Computed values

* ordered Cd0.2Zn0.8S (space group No. 160): GGA-PBEsol static relative permittivity 9
* Cs3Li2Cl5 (space group Imm2): GGA-PBEsol static relative permittivity 8
* NaAgF2 (sodium silver fluoride) (space group No. 11), uniaxially strained by +2% along [100], zero transverse strain: r2SCAN+D3(BJ) static relative permittivity 9
* AlYCO (space group No. 166): GGA-PBEsol (remark: doubtful) static relative permittivity 23
* CsK2InCl6 (cesium potassium indium chloride) (space group No. 146), under biaxial strain of +2% in the (0001) plane, other dimensions fixed: GGA-PBEsol static relative permittivity 7
* GaAl2N3 (space group I-4m2), -4.5% uniaxial strain along [001]: GGA-PBEsol static relative permittivity 9
* ordered AlP0.4As0.6 (space group No. 119), under biaxial strain of +2% in the (110) plane: r²SCAN static relative permittivity 10
* Li3TaO4 (lithium tantalum oxide) (space group No. 12): GGA-PBEsol (remark: doubtful: two programs disagree under PBEsol) static relative permittivity 34
* NbMg4PN6 (space group No. 8): GGA-PBEsol static relative permittivity 10
* CuLa2LiO2S2 (space group No. 115), under biaxial strain of +1.6% in the (100) plane, other dimensions fixed: r2SCAN+D4 static relative permittivity 20
* Li2CdThTe4 (space group P2/m): r²SCAN static relative permittivity 43
* La2OTeS (space group No. 46): r²SCAN static relative permittivity 33